Calculated properties

1. SiO$_2$/Si$_{0.75}$Ge$_{0.25}$(001) interface with the Si$_{0.75}$Ge$_{0.25}$ strained to Si, Si dangling bond (backed by two Si and one Ge, a centre of the Pb family) near the interface, 0.9 Å into the Si0.75Ge0.25 from interface 1, total charge +1, reaction: Si-H + H on an anion → bare Si + H2: HSE06 (remark: one path at one site in one model; an end point may not be fully relaxed; the reactants have a lower arrangement; this method missed its lab check) forward barrier 0.65 eV, reaction energy (final less initial state) 0.51 eV
2. an O vacancy near the interface of amorphous SiO2 on amorphous InGaZnO4, 5.5 Å into the amorphous SiO2 from interface 1, total charge +1, reaction: among the atoms of Si-H-Si, a step that breaks O-Si and Si-H and forms In-O, O-H and Si-Si: r²SCAN (remark: one path at one site in one model; a more direct path may be much lower; not checked against measurements) forward barrier 5.15 eV, reverse barrier 3.62 eV
3. N vacancy near the interface of Si$_3$N$_4$ deposited on the polar faces of GaN, 1.5 Å into the amorphous Si3N4 from interface 1, the Ga face, (0001), of GaN against Si3N4, total charge +2, reaction: H in the N vacancy → the vacancy + H on a nearby anion: r²SCAN (remark: one path at one site in one model; not checked against measurements) forward barrier 1.37 eV, reverse barrier 2.14 eV, reaction energy (final less initial state) -0.77 eV
4. threefold-coordinated Si with back bonds to one Ge, one O and one Si near the interface of HfO$_2$/SiO$_2$ on Si-strained Si$_{0.75}$Ge$_{0.25}$(001), 0.6 Å into the Si0.75Ge0.25 from interface 1, the upper (001) face of Si0.75Ge0.25 against SiO2, total charge 0, reaction: Si-H + H2O → Si-OH + H2: HISS (remark: one path at one site in one model; the molecule starts bonded to another atom; not checked against measurements) forward barrier 3.59 eV
5. near-interface V_O at Si(001)/SiO$_2$, interface model 2, 1.4 Å into the amorphous SiO2 from interface 1, total charge 0, reaction: Si-Si + H2O → Si-OH + H-Si: RPBE (remark: one path at one site in one model; the reactants have a lower arrangement; not checked against measurements) forward barrier 1.29 eV, reaction energy (final less initial state) -0.81 eV
6. a Si dangling bond (backed by two C and one N) near the interface of nitrided SiO2 on 4H-SiC(11-20), 0.6 Å into the 4H-SiC from interface 2, total charge 0, reaction: Si-H + H2O → Si-OH + H2: HISS (remark: one path at one site in one model; an end point may not be fully relaxed; not checked against measurements) forward barrier 0.73 eV, reverse barrier 2.63 eV, reaction energy (final less initial state) -1.90 eV
7. Si dangling bond back-bonded to two Si and one O near the interface of the HfO$_2$/SiO$_2$/Si(001) stack, 0.5 Å into the Si from interface 4, the lower (001) face of Si against SiO2, total charge -1, reaction: Si-H + H in a bond of the channel → bare Si + H2: HISS (remark: one path at one site in one model; the bonds that change differ from those named; the same calculation in HSE06 missed its lab check) forward barrier 1.78 eV
8. V_O defect in the interface region of a-Al$_2$O$_3$ on a-InGaZn$_4$O$_7$, 6.4 Å into the amorphous InGaZn4O7 from interface 1, total charge 0, reaction: the O vacancy + H2 → 2 H on its cations: r2SCAN+rVV10 (remark: one path at one site in one model; not checked against measurements) forward barrier 0.93 eV, reverse barrier 1.20 eV, reaction energy (final less initial state) -0.27 eV
9. N(Si)2 dangling-bond defect near the interfaces of Si$_3$N$_4$ with the polar faces of Al$_{0.25}$Ga$_{0.75}$N, 3.3 Å into the amorphous Si3N4 from interface 2, the N face, (000-1), of Al0.25Ga0.75N against Si3N4, total charge 0, reaction: N• + H2 → N-H + H: HSE06 (remark: one path at one site in one model; the released atom ends up bonded, not free; an end point may not be fully relaxed; more than one step, with one saddle converged; the reactants have a lower arrangement; not checked against measurements) forward barrier 0.41 eV
10. Si₂Ge≡Ge• centre near the SiO$_2$/relaxed Si$_{0.5}$Ge$_{0.5}$(001) interface, 0.9 Å into the Si0.5Ge0.5 from interface 1, total charge 0, reaction: Ge• + HF → Ge-F + H: r2SCAN+rVV10 (remark: one path at one site in one model; the released atom ends up bonded, not free; not checked against measurements) forward barrier 1.20 eV
11. an O vacancy near the interface of Al2O3 on As-terminated In0.5Ga0.5As(001), 1.8 Å into the amorphous Al2O3 from interface 1, the upper As-terminated (001) face of In0.5Ga0.5As against Al2O3, total charge +1, reaction: H in the O vacancy → the vacancy + H on a nearby anion: HISS (remark: one path at one site in one model; an end point may not be fully relaxed; may include a change elsewhere in the stack; more than one step, with one saddle converged; not checked against measurements) forward barrier 1.49 eV
12. a regular Ge-Ge bond near the interface of nitrided GeO2 on Ge(001), 1.1 Å into the Ge from interface 2, total charge +1, reaction: Ge-H-Ge → Ge-Ge + H on a nearby anion: HISS (remark: one path at one site in one model; not checked against measurements) forward barrier 1.95 eV